Computed values

Formula; System; Theory; Remark; Quadrupole coupling C_Q of ¹¹⁵In [MHz]; Field-gradient asymmetry η
InGaZnO4 with an amorphous structure; "In atom (with a share of the trapped electrons; neighbours O at 2.08, 2.17 and 2.26 Å; nearest metal Ga at 2.64 Å; 1.57 Å from the defect) at an O vacancy holding one H (charge -1; as H on metal; the missing O was bonded to 1 In, 1 Ga and 1 Zn; nearest metals In at 1.6 Å, Ga at 1.7 Å, Zn at 2.5 Å, Zn at 2.7 Å and Ga at 3.7 Å)"; LAK on r²SCAN geometries; "such values missed their lab check, which had only other elements; a learned potential made the glass; metals trap two of the electrons, and in HSE06 such forms are almost never as stable as charge +1"; 364; 0.77